Computed values

MgIr2O6 (P42/mnm), neutral Mg vacancy, 36-atom cell, from the pure elements / PBEsol / energy of formation: 6.6 eV
TlTe (C2/c), Pb substituting for Tl, 1 in 16 / PBEsol / energy of substitution: -0.2 eV
PtPd5 (P-6m2), (11-20) surface, 5.4 Å film / HSE06 / DOS near EF (about ±0.2 eV): 1.110 states/eV per atom
Be4Si3CN8 (C2) / PBEsol / direction-averaged hole mass mh (harmonic mean): 0.710 m_0 / ΔH_mix relative to BeCN2 (I-42d) and BeSiN2 (I-42d): 64.46 meV atom⁻¹
BiO4Y (C2/c), (010)-oriented surface, film thickness 5.5 Å / MACE-MPA-0+D3(BJ) (machine-learned potential) / surface energy: 1.4 J/m²
Ga4Al2PAs5 (P1), neutral H interstitial, 24-atom cell / PBEsol / theoretical largest gap near EF: 0.733 eV / theoretical HOMO-LUMO energy gap ΔEHL: 0.000 eV
Al3CoPd2 (P4/mmm), (101)-oriented surface, film thickness 11.1 Å / HSE06 / DOS near EF (about ±0.2 eV): 0.284 states/eV per atom / spin polarization around the Fermi energy: 4.07 % / maximum local spin moment: 1.560 Bohr magnetons
MoVTe4 (Cm), sheet, 2 layers / HSE06+D3(BJ) (remark: doubtful) / WF: 5.0 eV
NbSiTi (P-62m) / HSE06 (remark: doubtful: it includes the strain energy of another functional's geometry) / E_f: -0.8 eV per atom
Sr2Cu (I4/mcm), Mn substituting for Cu, 1 in 8 / r²SCAN / a-axis lattice constant: 7.858 Å / unit-cell edge length c: 7.092 Å / mean dopant–neighbour distance over the 10 closest atoms: 3.338 Å / volume change per atom: 2.773 %
IrPt2S6 (C2/m), neutral S monovacancy (V_S) (next to 3 Pt), 27-atom supercell / r2SCAN+D3(BJ) / average outward displacement of the defect's nearest neighbors: -0.007 Å / maximum change in position of a host atom: 0.057 Å
B2O6Sr3 (R-3c), Ga at the B position (Ga_B), substituted fraction x = 1/8 / HSE06 / energy of substitution: 3.5 eV
B4Y (P4/mbm), Cl at the B position (Cl_B) (site 2 of 3), substituted fraction x = 1/32 / r²SCAN / a-axis lattice constant: 7.174 Å / unit-cell edge length c: 4.084 Å / mean dopant–neighbour distance over the 3 closest atoms: 2.023 Å / volume change per atom: 3.621 %
Pt3Si2Sr (P6/mmm) / PBEsol / DOS near EF (about ±0.4 eV): 0.459 states/eV per atom / polycrystalline shear modulus in the Voigt-Reuss-Hill approximation: 56.39 GPa / isotropic Young's modulus in the Voigt–Reuss–Hill (VRH) scheme: 151.3 GPa / elastic stiffness constant C11: 202.7 GPa / elastic stiffness constant C12: 113.5 GPa / elastic stiffness constant C13: 129.9 GPa
C2F6O6S2Zn (R-3), two-dimensional (2D) nanosheet, 1-layer-thick film / MACE-MPA-0+D3(BJ) (machine-learned potential) / cleavage energy Ecl: 0.1 J/m²
CoRu3W4 (Fmmm) / r²SCAN / a-axis lattice constant: 5.501 Å / lattice constant b: 5.509 Å / unit-cell edge length c: 15.14 Å / D_calc: 15.89 g/cm^3 / mean nearest-neighbor separation: 2.700 Å / average distance from Co to its 12 nearest neighbors: 2.708 Å